Computed values

gaseous BHMe2, name: dimethylborane; ωB97M-V//ωB97X-D3(BJ); IE_v: 11.26 eV; adiabatic ionization energy: 10.18 eV
gaseous V(SiH3)3, name: tris(silyl)vanadium; ωB97M-V//ωB97X-D3(BJ) (remark: not checked against measurements); IE_v: 7.17 eV; AIE (cation rearranges): 5.68 eV; vertical electron affinity (VEA): 1.00 eV; adiabatic EA: 2.74 eV
gaseous TaCl3(OiPr), name: trichloro(isopropoxo)tantalum; PBE0-D3(BJ)//ωB97X-D3(BJ) (remark: not checked against measurements); IE_v: 7.07 eV; adiabatic ionization energy: 6.22 eV; vertical electron affinity (VEA): 0.78 eV; adiabatic EA: 1.35 eV; anion VDE: 2.20 eV
gaseous Mo(CO)2(CNMe), name: dicarbonyl(methyl isocyanide)molybdenum; CCSD(T)//ωB97X-D3(BJ); IE_v: 7.11 eV
gaseous Mo(NtBu)2, name: bis(tert-butylimido)molybdenum; ωB97M-V//ωB97X-D3(BJ) (remark: not checked against measurements; a ground state's spin is unsure); IE_v: 6.41 eV; adiabatic ionization energy: 6.25 eV; vertical electron affinity (VEA): 1.07 eV; adiabatic EA: 1.40 eV
gaseous SiMe2(OtBu), name: (tert-butoxo)dimethylsilicon; PBE0-D3(BJ)//ωB97X-D3(BJ) (remark: not checked against measurements); IE_v: 7.02 eV; adiabatic ionization energy: 5.79 eV; vertical electron affinity (VEA): 0.23 eV; adiabatic EA: 0.84 eV; anion VDE: 1.41 eV
gaseous ZrEt4, name: tetraethylzirconium; B2GP-PLYP-D3(BJ)//ωB97X-D3(BJ) (remark: not checked against measurements); IE_v: 8.53 eV; AIE (cation rearranges): 7.18 eV; adiabatic EA: 0.01 eV; anion VDE: 0.54 eV
gaseous Ga(OAc)2, name: bis(acetato)gallium; ωB97M-V//ωB97X-D3(BJ) (remark: not checked against measurements); IE_v: 8.09 eV; adiabatic ionization energy: 6.42 eV; vertical electron affinity (VEA): 1.25 eV; AEA (anion rearranges): 2.37 eV; vertical detachment energy (VDE) of the structurally rearranged anion: 3.90 eV
gaseous YI2, name: yttrium diiodide; r2SCAN-D4//ωB97X-D3(BJ) (remark: not checked against measurements); IE_v: 6.44 eV; adiabatic ionization energy: 6.37 eV; adiabatic EA: 1.41 eV
gaseous AlMe2(OtBu), name: (tert-butoxo)dimethylaluminium; ωB97M-V//ωB97X-D3(BJ) (remark: not checked against measurements); IE_v: 9.49 eV; adiabatic ionization energy: 8.90 eV
gaseous SiF(OMe), name: fluoro(methoxo)silicon; B2GP-PLYP-D3(BJ)//ωB97X-D3(BJ) (remark: not checked against measurements); IE_v: 10.06 eV; adiabatic ionization energy: 9.39 eV
gaseous Fe(CO), name: carbonyliron; ωB97M-V//ωB97X-D3(BJ) (remark: not checked against measurements; a ground state's spin is unsure; the neutral has a lower form); IE_v: 6.32 eV
gaseous AsFCl2, name: dichlorofluoroarsine; B2GP-PLYP-D3(BJ)//ωB97X-D3(BJ); IE_v: 11.19 eV
gaseous MoOF, name: fluorooxomolybdenum; CCSD(T)//ωB97X-D3(BJ) (remark: not checked against measurements); IE_v: 8.61 eV; adiabatic ionization energy: 8.54 eV; vertical electron affinity (VEA): 1.29 eV; adiabatic EA: 1.36 eV; anion VDE: 1.36 eV
gaseous CoCp(OH2), name: aqua(cyclopentadienyl)cobalt; ωB97M-V//ωB97X-D3(BJ) (remark: not checked against measurements); IE_v: 5.99 eV; adiabatic ionization energy: 5.86 eV; vertical electron affinity (VEA): 0.06 eV; AEA (anion rearranges): 1.36 eV; vertical detachment energy (VDE) of the structurally rearranged anion: 1.51 eV
gaseous Si(SH)4, name: tetrakis(sulfanyl)silane; B2GP-PLYP-D3(BJ)//ωB97X-D3(BJ) (remark: not checked against measurements); IE_v: 9.62 eV; adiabatic ionization energy: 8.99 eV; adiabatic EA: 0.27 eV; anion VDE: 1.93 eV
gaseous GeF4, name: germanium tetrafluoride; r2SCAN-D4//ωB97X-D3(BJ) (remark: this method's mean absolute error is over its lab check's limit); IE_v: 14.57 eV
gaseous SnMe3(tBu), name: (tert-butyl)trimethyltin; PBE0-D3(BJ)//ωB97X-D3(BJ) (remark: not checked against measurements); IE_v: 8.30 eV; adiabatic ionization energy: 7.41 eV
gaseous SiMe3(NEt2), name: (diethylamino)trimethylsilane; ωB97M-V//ωB97X-D3(BJ) (remark: not checked against measurements); IE_v: 7.77 eV; adiabatic ionization energy: 7.38 eV
gaseous SiH3(vinyl), name: vinylsilane; CCSD(T)//ωB97X-D3(BJ) (remark: not checked against measurements); IE_v: 10.52 eV; adiabatic ionization energy: 9.93 eV
gaseous W(CO)4(CNMe), name: tetracarbonyl(methyl isocyanide)tungsten; B2GP-PLYP-D3(BJ)//ωB97X-D3(BJ) (remark: not checked against measurements); IE_v: 7.59 eV; adiabatic ionization energy: 7.51 eV; vertical electron affinity (VEA): 1.33 eV; adiabatic EA: 1.67 eV; anion VDE: 2.08 eV
gaseous W(NtBu)2(NMe2)2, name: bis(tert-butylimido)bis(dimethylamido)tungsten (BTBMW); B2GP-PLYP-D3(BJ)//ωB97X-D3(BJ) (remark: not checked against measurements; spin-contaminated); IE_v: 7.13 eV
gaseous HfCp2Br, name: bromobis(cyclopentadienyl)hafnium; PBE0-D3(BJ)//ωB97X-D3(BJ) (remark: not checked against measurements); IE_v: 5.95 eV; adiabatic ionization energy: 5.91 eV; vertical electron affinity (VEA): 0.22 eV; adiabatic EA: 0.47 eV; anion VDE: 0.57 eV
gaseous InMe2(NH3), name: amminedimethylindium; ωB97M-V//ωB97X-D3(BJ) (remark: not checked against measurements); IE_v: 6.02 eV; adiabatic ionization energy: 5.03 eV; vertical electron affinity (VEA): 0.30 eV; adiabatic EA with the anion optimized to a complex of weakly interacting fragments: 0.91 eV; VDE of the anionic complex of weakly interacting fragments: 1.68 eV